First-principles data

PBEsol ΔSCF on r²SCAN+rVV10 geometries gives a Si atom (in Cl2Si; bonded to 2 Cl, and to O and Si of the surface) of reacted SiCl2 (turned into Cl2HOSi (with OH from the slab, on Si)) on α-cristobalite SiO2(101) slab with single (Q3) silanols at a coverage of 4.9 nm⁻² (at a coverage of 0.61/nm²) (remark: not checked against measurements; other products may be lower) a XPS chemical shift of Si 2p3/2 vs. Si bonded to 2 Cl in SiCl2(g) of -1.22 eV.